We ran r2SCAN+rVV10 with HSE06 band edges on tetragonal Ba$_{2}$SnO$_{4}$(001) covered by cubic PbS(100) and found that its VBO (PbS − Ba$_{2}$SnO$_{4}$) is 2.55 eV and its CBO (PbS − Ba$_{2}$SnO$_{4}$) is -1.43 eV.

We ran r2SCAN+rVV10 with HSE06 band edges on P-6m2 GaSe(0001) on I4/mmm Na4OI2(001) and found that its VBO (GaSe − Na$_{4}$OI$_{2}$) is -0.0352 eV and its CBO (GaSe − Na$_{4}$OI$_{2}$) is -1.98 eV.

We ran r2SCAN+rVV10 with HSE06 band edges on cubic Ge(110) covered by orthorhombic LaLuO$_{3}$(100) and found that its VBO (LaLuO$_{3}$ − Ge) is -3.54 eV and its CBO (LaLuO$_{3}$ − Ge) is 2.34 eV.

We ran r2SCAN+rVV10 with HSE06 band edges on Fm-3m KCl(100) on F-43m AlAs(110) and found that its VBO (KCl − AlAs) is -3.18 eV and its CBO (KCl − AlAs) is 1.43 eV.